Simulation summary

| Crystal | Symmetry | Case | Method | Remark | Result | experiment |
|---|---|---|---|---|---|---|
| InSe | - | sheet, two layers, turned 180°, Se over a hollow | r2SCAN+rVV10 | - | EA 4.44 eV | - |
| trigonal Co₂PdPtNi₂ | P3m1 | 2/2 SL | DFT-PBEsol | - | average DOS within approximately ±0.4 eV of the Fermi level 1.195 states/eV per atom; DOS spin polarization near E_F -64.46 %; maximum site-projected spin moment 1.816 Bohr magnetons | - |
| monoclinic ordered RhSi₀.₅Ge₀.₅ | P2₁/c | 2/2 SL | DFT-PBEsol | - | volume per atom 14.2 Å³ per atom | - |
| 2H-BaMnO3 | P63/mmc | - | DFT (LDA) | not the ground state | total magnetic moment per atom 0.59 μB per atom | - |
| SnTe₂ | - | two-dimensional crystal | RPBE+D3 | - | WF 5.05 eV | - |
| Y₂Te₂Se | - | two-dimensional crystal | revPBE+D3(BJ)-ATM | - | EA 4.79 eV | - |
| zincblende GaSb | - | - | DFT-PBEsol | - | lattice parameter along the a axis 6.112 Å; ρ_calc 5.571 g/cm³; average nearest-neighbor distance 2.646 Å; mean separation ⟨d⟩ between antimony and its 4 closest neighbors 2.646 Å | a = 6.096 Å (zincblende, 298 K), density = 5.6 g/cm³ (zincblende, 300 K) |
| MoS₂ | - | two-dimensional crystal, parallel-stacked bilayer, S on top of S | LDA (VWN) | - | calculated energy band gap 1.50 eV | - |
| trigonal AlBN₂ | P3m1 | - | DFT-PBEsol | - | lattice parameter along the a axis 2.851 Å; unit-cell parameter c 4.665 Å; ρ_calc 3.327 g/cm³; average nearest-neighbor distance 1.641 Å; mean separation ⟨d⟩ between aluminum and its 4 closest neighbors 1.823 Å | - |
| ordered AlSe₀.₅S₀.₅ | - | two-dimensional crystal, bilayer, parallel stacking, Se above a hollow site | HSEsol | doubtful | valence band maximum below the vacuum level 6.39 eV | - |
| GeSe₂ | - | two-dimensional crystal, parallel-stacked bilayer, Se on top of Se | r2SCAN+D3(BJ) | - | EA 5.71 eV | - |
| monoclinic ordered Sn₀.₂₅Ge₀.₂₅Si₀.₅O₂ | Pm | 1/1 SL | rigid-ion Morse (force field) | - | Γ-point frequency of the computational cell's topmost phonon branch 968.7 1/cm | - |